DFT results

H2S adsorbed on dried amorphous SiO2, with strained, exposed Si and 1.4 free OH per nm² (coverage 0.69 per nm², intact) was studied in CCSD(T)-corrected RPA+rSE//r2SCAN+rVV10 (remark: this method missed its lab check; one small patch, and a learned potential made the glass; the surface is metastable, as it has a lower form), where its adsorption energy (negative if bound) equals -0.42 eV.